Simulation summary

amorphous Ga-Zn oxide (Ga:Zn = 2:1), O atom (bonded to 3 Ga; 3.04 Å from the defect) at interstitial H (charge -1; as H on metal; nearest metals Ga at 1.5 Å, Zn at 2.4 Å, Ga at 2.5 Å, Ga at 2.9 Å and Ga at 3.3 Å)
functional: r²SCAN
remark: such values missed their lab check; a learned potential made the glass; usually not the lowest form at this charge; the sign means little, as η is near 1
C_Q(¹⁷O): -5.47 MHz
electric field gradient asymmetry parameter: 1